At the PET-OMAD-S (machine-learned potential) level, CsPbTlCl6 [P312] shows a cell volume per atom of 36.8 Å³ per atom.

According to r²SCAN+rVV10, the intermetallic PtNiCu3(010) surface [Imm2, no. 44] (thickness t = 3.5 Å) has a total magnetic moment per atom of 0.17 Bohr magnetons per atom.

At the PET-OMat-S (machine-learned potential) level, neutral Cu on the Sn site (site 2 of 2) in intermetallic Au4CuSn3 [P-6m2, no. 187] (pure-element reservoirs, 32-atom supercell) shows a defect formation enthalpy ΔH_f of 0.77 eV.

At the DFT (LDA) level, the intermetallic Au6Cu3Ga2(100) surface [P-1, no. 2] (thickness t = 13.7 Å) (remark: doubtful: it includes the strain energy of another functional's geometry) shows a specific surface energy of 1.51 J/m².

According to DFT (r2SCAN), a neutral W vacancy (6-fold site) in W3B2 [P4/mbm] (30-atom cell, W-rich) has a defect formation enthalpy ΔH_f of 1.79 eV.

At the DFT (PBEsol) level, a (100) film of Pd8Ag (about 8 Å thick ({110} on the underlying cubic axes), with Au for the outermost Pd) shows an average nearest-neighbor distance of 2.735 Å, an out-of-plane distance between the outermost atoms of 7.044 Å and a distance from a substituted site to the nearest host atom in the film of 2.756 Å.

According to MS1, Cu replacing W in scheelite-type BaWO4 [I4_1/a, no. 88] (25% Cu doping) has a computed largest spacing between adjacent energy levels near the Fermi level of 2.519 eV and a computed energy separation between the highest filled and lowest empty states of 0.710 eV.

According to DFT (r2SCAN), the (100) surface of beta-ZrSi [Cmcm] (7.5 Å film) has a specific surface energy of 2.40 J/m².

According to HISS, Al replacing Co (site 1 of 2) in Co3B2O6 [Pnnm, no. 58] (sublattice concentration 1/12) (remark: not the ground state) has a computed largest spacing between adjacent energy levels near the Fermi level of 3.018 eV, a computed energy separation between the highest filled and lowest empty states of 3.018 eV, a net μ_spin per cell of 32 μ_B and a maximum atom-resolved spin moment of 2.728 μ_B.

At the DFT (PBEsol) level, the (100) surface of SnHgS2 [P-1] (11.2 Å film) shows a workfunction of 5.15 eV.

According to MS-PBEl, intermetallic Mg2Pt2ZnIn [P-4m2, no. 115] (remark: doubtful) has a DOS within ~0.4 eV of E_F of 0.397 states/eV per atom and a mixing enthalpy with respect to F-43m MgPtIn and F-43m MgPtZn of 23.41 meV/atom.

At the DFT (PBEsol) level, neutral He in an interstitial position in intermetallic Ru2PtGa4 [I4/mmm, no. 139] (28-atom host supercell) shows a DOS within ~0.4 eV of E_F of 0.405 states/eV per atom.

At the sX-LDA level, Re replacing Ga in wurtzite GaN [P6_3mc, no. 186] (4.17% Re doping) shows a computed largest spacing between adjacent energy levels near the Fermi level of 2.197 eV and a computed energy separation between the highest filled and lowest empty states of 0.710 eV. In the lab, undoped GaN (P63mc) shows a band gap of 3.4 eV (bulk).

At the optB86b-vdW level, a nanosheet of Sb3Se4 [R-3m, no. 166] (thickness 1 layer) shows a DOS within ~0.2 eV of E_F of 0.366 states/eV per atom.

According to HISS, intermetallic Rh3Ga4 [R-3m, no. 166] has a DOS within ~0.4 eV of E_F of 0.339 states/eV per atom.

According to MACE-MPA-0 (machine-learned potential), intermetallic V3Mo2Rh [P4/mmm, no. 123] has an E_f of -0.20 eV/atom.

At the DFT (LDA) level, a nanosheet of ZnPS3 [P-1, no. 2] (layer count 2) (remark: doubtful) shows a hole eff. mass (directional harmonic avg.) of 1.179 m_0.

According to DFT (r2SCAN), neutral Nb on the Ti site in TiNbCSn [P-3m1, no. 164] (32-atom host supercell) has a DOS within ~0.4 eV of E_F of 0.506 states/eV per atom.

At the DFT (PBEsol) level, a neutral Pb self-interstitial in shandite-type Pd3Pb2Se2 (28-atom host supercell) shows a DOS within ~0.4 eV of E_F of 0.316 states/eV per atom.

At the DFT (PBEsol) level, the (10-10) surface of In2S3 [R-3c] (3.8 Å film) shows a conduction band minimum below the vacuum level of 4.46 eV.

At the hybrid DFT (HSE06) level, a (010)-oriented film of TiSiO4 (film thickness ~9 Å, plane indexed on the ordered lattice) shows a computed lowest direct band-gap energy E_dir of 3.976 eV.

According to hybrid DFT (HSE06), Li substituting for Pd in Nb2Pd4InGa [Pmmm] (1 in 16) (remark: doubtful: it includes the strain energy of another functional's geometry) has a substitution energy E_sub of 1.10 eV.

According to r²SCAN-L, Hf2TaS3Se3 [R3, no. 146] (remark: doubtful: it includes the strain energy of another functional's geometry) has an E_f of -1.39 eV/atom.

According to hybrid DFT (HSE06), ordered Zr0.8Ti0.2N [I4/m, no. 87] has a DOS within ~0.4 eV of E_F of 0.320 states/eV per atom.